Calculated properties

Q: What does MACE-MPA-0 (machine-learned potential) give for Ca1 O2 S1 Sn1 (P4mm, #99)?
A: The shear modulus (Hill average) is 38.82 GPa, the Young's modulus (Hill average) is 99.75 GPa, the elastic constant C11 is 144.4 GPa, the elastic constant C12 is 53.86 GPa, the elastic constant C13 is 43.20 GPa and the elastic constant C33 is 128.2 GPa.

Q: What does PET-MAD-S 1.6 (machine-learned potential) give for Ag1 Cs2 F6 Ga1 (P3̄m1, #164)?
A: The shear modulus (Hill average) is 11.17 GPa, the Young's modulus (Hill average) is 28.40 GPa, the elastic constant C11 is 36.09 GPa, the elastic constant C12 is 12.55 GPa, the elastic constant C13 is 4.26 GPa and the elastic constant C33 is 78.45 GPa.

Task: estimate the MACE-MPA-0 (machine-learned potential) result for ordered LaCuAl₂.₅Ga₀.₅ (Amm2, #38).
Answer: shear modulus (Hill average) 51.09 GPa, Young's modulus (Hill average) 125.8 GPa, highest zone-centre vibration of the computed cell 313.4 cm⁻¹, energy of mixing from LaCuGa3 and LaCuAl3 in the I4mm structure -19.16 meV/atom, Poisson's ratio (Hill average) 0.232 and longitudinal speed of sound in a polycrystal 5.333 km/s

Q: What does MACE-MPA-0 (machine-learned potential) give for Ag1 Mg1 Sr2 (Amm2, #38)?
A: The shear modulus (Hill average) is 9.78 GPa, the Young's modulus (Hill average) is 25.01 GPa, the Poisson's ratio (Hill average) is 0.279, the longitudinal speed of sound in a polycrystal is 2.980 km/s, the transverse speed of sound in a polycrystal is 1.651 km/s and the elastic Debye temperature is 166.5 K.

Q: What does PET-OMat-S (machine-learned potential) give for ordered BaPdSi₁.₅Ge₁.₅ (C2, #5)?
A: The shear modulus (Hill average) is 35.94 GPa, the Young's modulus (Hill average) is 91.88 GPa, the highest zone-centre vibration of the computed cell is 279.2 cm⁻¹, the energy of mixing from BaPdSi3 and BaPdGe3 in the I4mm structure is 12.55 meV/atom, the Poisson's ratio (Hill average) is 0.278 and the longitudinal speed of sound in a polycrystal is 4.352 km/s.

Task: estimate the MACE-MPA-0 (machine-learned potential) result for ZrInSeS (R3m).
Answer: shear modulus (Hill average) 11.91 GPa, Young's modulus (Hill average) 30.99 GPa, elastic constant C11 80.24 GPa, elastic constant C12 24.60 GPa, elastic constant C13 7.40 GPa and elastic constant C33 29.24 GPa

Task: estimate the SOGGA result for Al1 Ga4 In1 Sb6 (P3m1, #156).
Answer: shear modulus (Hill average) 26.96 GPa, Young's modulus (Hill average) 68.84 GPa, elastic constant C11 90.96 GPa, elastic constant C12 33.89 GPa, elastic constant C13 28.71 GPa and elastic constant C33 97.68 GPa

Task: estimate the SevenNet-l3i5 (machine-learned potential) result for La4SeS3Cl4 (Pm).
Answer: shear modulus (Hill average) 20.98 GPa, Young's modulus (Hill average) 55.79 GPa, highest zone-centre vibration of the computed cell 248.1 cm⁻¹, energy of mixing from LaSeCl and LaSCl in the Pnma structure 2.805 meV/atom, Poisson's ratio (Hill average) 0.330 and longitudinal speed of sound in a polycrystal 4.092 km/s

Task: estimate the PET-OMat-S (machine-learned potential) result for Ca10MgCd (I4/mmm).
Answer: shear modulus (Hill average) 9.90 GPa, Young's modulus (Hill average) 25.25 GPa, highest zone-centre vibration of the computed cell 194.4 cm⁻¹, energy of mixing from Ca5Mg and Ca5Cd in the P4/mmm structure -0.470 meV/atom, Poisson's ratio (Hill average) 0.275 and longitudinal speed of sound in a polycrystal 4.042 km/s

Task: estimate the SevenNet-l3i5 (machine-learned potential) result for Hf1 Pt3 Sc2 (Immm, #71).
Answer: shear modulus (Hill average) 28.02 GPa, Young's modulus (Hill average) 79.09 GPa, Poisson's ratio (Hill average) 0.411, longitudinal speed of sound in a polycrystal 3.873 km/s, transverse speed of sound in a polycrystal 1.503 km/s and elastic Debye temperature 190.0 K

Q: What does PET-OMAD-S (machine-learned potential) give for Ge1 Si2 Zr1 (I4/mmm, #139)?
A: The shear modulus (Hill average) is 39.32 GPa, the Young's modulus (Hill average) is 106.4 GPa, the elastic constant C11 is 182.2 GPa, the elastic constant C12 is 143.5 GPa, the elastic constant C13 is 59.49 GPa and the elastic constant C33 is 200.4 GPa.

Q: What does DFT-LDA give for ordered BaS₀.₂₅Se₀.₇₅ (P4/mmm, #123)?
A: The shear modulus (Hill average) is 25.41 GPa, the Young's modulus (Hill average) is 64.26 GPa, the elastic constant C11 is 77.54 GPa, the elastic constant C12 is 44.59 GPa and the elastic constant C13 is 14.31 GPa.

Task: estimate the MACE-MPA-0 (machine-learned potential) result for ZrRhPtPd (Pmmm).
Answer: shear modulus (Hill average) 105.3 GPa, Young's modulus (Hill average) 271.0 GPa, Poisson's ratio (Hill average) 0.286, longitudinal speed of sound in a polycrystal 5.274 km/s, transverse speed of sound in a polycrystal 2.885 km/s and elastic Debye temperature 378.1 K

Task: estimate the PET-MAD-S 1.6 (machine-learned potential) result for Sc3Ga4Si2 (P-62m).
Answer: shear modulus (Hill average) 34.16 GPa, Young's modulus (Hill average) 90.12 GPa, elastic constant C11 132.5 GPa, elastic constant C12 68.41 GPa, elastic constant C13 54.15 GPa and elastic constant C33 130.8 GPa

Task: estimate the PET-OMat-S (machine-learned potential) result for Al3 Ru3 W2 (P6̄m2, #187).
Answer: shear modulus (Hill average) 61.39 GPa, Young's modulus (Hill average) 168.5 GPa, elastic constant C11 313.8 GPa, elastic constant C12 146.7 GPa, elastic constant C13 175.1 GPa and elastic constant C33 371.2 GPa

Task: estimate the DFT (PBEsol) result for Ag1 Al2 Li1 Se2 Te2 (C2, #5).
Answer: shear modulus (Hill average) 16.28 GPa, Young's modulus (Hill average) 43.43 GPa, highest zone-centre vibration of the computed cell 387.7 cm⁻¹, energy of mixing from LiAgAl2Se4 and LiAgAl2Te4 in the I-42m structure 4.874 meV/atom, Poisson's ratio (Hill average) 0.334 and longitudinal speed of sound in a polycrystal 3.752 km/s

Task: estimate the PET-OMat-S (machine-learned potential) result for CaAgLaGa (F-43m).
Answer: shear modulus (Hill average) 21.58 GPa, Young's modulus (Hill average) 56.00 GPa, elastic constant C11 65.37 GPa, elastic constant C12 36.34 GPa, elastic constant C44 28.16 GPa and Poisson's ratio (Hill average) 0.297

Task: estimate the MACE-MPA-0 (machine-learned potential) result for As1 B2 Na6 P3 (R3, #146).
Answer: shear modulus (Hill average) 7.93 GPa, Young's modulus (Hill average) 21.87 GPa, Poisson's ratio (Hill average) 0.379, longitudinal speed of sound in a polycrystal 4.514 km/s, transverse speed of sound in a polycrystal 1.992 km/s and elastic Debye temperature 236.5 K

Task: estimate the SevenNet-0 (machine-learned potential) result for Mg3 Rh1 Sc4 (P4/mmm, #123) (remark: doubtful: it relaxed to a cell whose proportions differ from the given one's by over 8%).
Answer: shear modulus (Hill average) 13.20 GPa, Young's modulus (Hill average) 36.87 GPa, elastic constant C11 85.23 GPa, elastic constant C12 58.11 GPa, elastic constant C13 57.19 GPa and elastic constant C33 55.57 GPa

Q: What does Stillinger-Weber (force field) give for CdHg4Se2STe2 (Cm)?
A: The shear modulus (Hill average) is 18.33 GPa, the Young's modulus (Hill average) is 48.97 GPa, the highest zone-centre vibration of the computed cell is 326.9 cm⁻¹, the energy of mixing from CdHg4Se3Te2 and CdHg4S3Te2 in the Cm structure is 1.258 meV/atom, the Poisson's ratio (Hill average) is 0.336 and the longitudinal speed of sound in a polycrystal is 3.116 km/s.

Task: estimate the MACE-MPA-0 (machine-learned potential) result for Cd1 Te4 V2 (C2/m, #12).
Answer: shear modulus (Hill average) 10.89 GPa, Young's modulus (Hill average) 29.63 GPa, Poisson's ratio (Hill average) 0.361, longitudinal speed of sound in a polycrystal 2.781 km/s, transverse speed of sound in a polycrystal 1.296 km/s and elastic Debye temperature 145.7 K

Task: estimate the PET-OMAD-S (machine-learned potential) result for Ta2Nb4Mo5W (I4/mmm).
Answer: shear modulus (Hill average) 56.66 GPa, Young's modulus (Hill average) 155.9 GPa, highest zone-centre vibration of the computed cell 243.9 cm⁻¹, energy of mixing from TaNb2Mo3 and TaNb2W3 in the P4/mmm structure -0.392 meV/atom, Poisson's ratio (Hill average) 0.376 and longitudinal speed of sound in a polycrystal 4.902 km/s

Task: estimate the PET-OMAD-S (machine-learned potential) result for Au1 In1 Te2 (P1, #1).
Answer: shear modulus (Hill average) 12.15 GPa, Young's modulus (Hill average) 31.46 GPa, Poisson's ratio (Hill average) 0.295, longitudinal speed of sound in a polycrystal 2.293 km/s, transverse speed of sound in a polycrystal 1.237 km/s and elastic Debye temperature 132.8 K

Task: estimate the PET-MAD-S 1.6 (machine-learned potential) result for Ge1 Pb6 Sn5 (P3m1, #156).
Answer: shear modulus (Hill average) 14.12 GPa, Young's modulus (Hill average) 37.56 GPa, elastic constant C11 56.92 GPa, elastic constant C12 28.13 GPa, elastic constant C13 23.87 GPa and elastic constant C33 66.26 GPa